DFT-r2SCAN predicts that AuSb2 [Pnnm] has an electronic density of states near the Fermi level (within about 0.2 eV) of 0.449 states/eV per atom.
rSCAN gives TaMo5 [P4/mmm] an electronic density of states near the Fermi level (within about 0.2 eV) of 0.535 states/eV per atom.
MS-PBEl gives BaZnIn3 [I4mm] an electronic density of states near the Fermi level (within about 0.2 eV) of 0.378 states/eV per atom.
r²SCAN+rVV10 gives TaWS3Se [P3m1] an electronic density of states near the Fermi level (within about 0.2 eV) of 0.405 states/eV per atom.